{"compound": "α-quartz O2Si", "system": "nearest-neighbor F_O–H_i pair, M_tot = 0 μ_B at q = +2, M_tot = 1 μ_B at q = +1, metastable state at q = +1", "method": "DD-r2SCAN", "remark": "one charge is never the lowest (negative U); the pair isn't bound at some charges; one vibration describes it poorly; such values missed their lab check", "Huang–Rhys factor in charge state +2, starting from the geometry of charge state +1": 85, "effective phonon energy ħΩ in charge state +2, along the +2/+1 configuration coordinate [meV]": 34, "effective phonon energy ħΩ in charge state +1, along the +2/+1 configuration coordinate [meV]": 17, "0 K emission peak width (FWHM) for capture of a VBM hole by the +1 charge state [eV]": 0.54}
{"compound": "zinc-blende AsGa", "system": "Cl_As defect, spin magnetic moments of 1 and 0 μB in charge states +1 and 0, respectively", "method": "HISS", "remark": "one charge is never the lowest (negative U); one vibration describes it poorly; from an extrapolated curve; such values missed their lab check", "Huang–Rhys factor in charge state +1, starting from the geometry of charge state 0": 120}
{"compound": "sapphire (Al2O3)", "system": "W_Al defect, spin magnetic moments of 0 and 1 μB in charge states -3 and -4, respectively", "method": "DFT (r2SCAN)", "remark": "one charge is never the lowest (negative U); a lower electronic state was found; an unsure charge correction; one vibration describes it poorly; a lower state was found; from an extrapolated curve; such values missed their lab check", "Huang–Rhys factor in charge state -4, starting from the geometry of charge state -3": 62}